Computed values

amorphous indium gallium zinc oxide with an atomic ratio of In:Ga:Zn = 2:3:1, O atom (bonded to 1 In and 2 Ga; 2.86 Å from the defect) at interstitial H (charge -1; as a hydroxyl; nearest metals Ga at 2.5 Å, In at 2.6 Å, In at 2.7 Å, In at 3.0 Å and In at 3.2 Å); r2SCAN (remark: not checked against measurements; a learned potential made the glass; it may ionize in a larger cell; metals trap two of the electrons, and in HSE06 such forms are almost never as stable as charge +1; without the cell's charged background, about 0.2 eV higher per unit of positive charge; with the core hole its sign may differ); initial-state O 1s core-level binding energy shift relative to the O average in the defect-free film: -0.39 eV; initial-state O 1s core-level binding energy shift relative to the same atom in the defect-free structure: -0.49 eV
amorphous indium gallium zinc oxide with an atomic ratio of In:Ga:Zn = 2:1:3, O atom (bonded to 2 In and 2 Zn; 3.32 Å from the defect) at an O vacancy holding one H (charge -1; as H on metal; the missing O was bonded to 2 In and 2 Zn; nearest metals Zn at 1.5 Å, In at 1.7 Å, Zn at 2.1 Å, In at 2.5 Å and In at 3.5 Å); r2SCAN (remark: not checked against measurements; a learned potential made the glass; it may ionize in a larger cell; metals trap two of the electrons, and in HSE06 such forms are almost never as stable as charge +1; without the cell's charged background, about 0.2 eV higher per unit of positive charge; with the core hole its sign may differ); initial-state O 1s core-level binding energy shift relative to the O average in the defect-free film: -0.07 eV; initial-state O 1s core-level binding energy shift relative to the same atom in the defect-free structure: -0.08 eV
indium zinc oxide (amorphous, 2 In per 1 Zn), O atom (bonded to 3 In and 1 Zn; 3.43 Å from the defect) at an O vacancy holding one H (charge +1; as H on metal; the missing O was bonded to 2 In and 2 Zn; nearest metals Zn at 1.8 Å, Zn at 2.0 Å, In at 2.1 Å, In at 3.0 Å and In at 3.7 Å); r2SCAN (remark: not checked against measurements; a learned potential made the glass; includes a lasting rearrangement of the glass; without the cell's charged background, about 0.2 eV higher per unit of positive charge; with the core hole its sign may differ); initial-state O 1s core-level binding energy shift relative to the O average in the defect-free film: 0.10 eV; initial-state O 1s core-level binding energy shift relative to the same atom in the defect-free structure: -0.08 eV
gallium zinc oxide (amorphous, 1 Ga per 1 Zn), O atom (bonded to 1 Ga and 2 Zn; to 1 Ga and 3 Zn without the defect; 2.81 Å from the defect) at an O vacancy (charge 0; the missing O was bonded to 2 Ga and 1 Zn; nearest metals Zn at 1.4 Å, Ga at 1.7 Å, Ga at 3.0 Å, Ga at 3.1 Å and Ga at 3.4 Å); r2SCAN (remark: not checked against measurements; a learned potential made the glass; with the core hole its sign may differ); initial-state O 1s core-level binding energy shift relative to the O average in the defect-free film: -0.44 eV; initial-state O 1s core-level binding energy shift relative to the same atom in the defect-free structure: -0.32 eV